Computed values

LDA predicts that Cd2Ti2P3Cl3 (space group C2/m) (remark: doubtful: the gap is so narrow that the bands may be inverted) has an electron band mass of 0.91 m₀.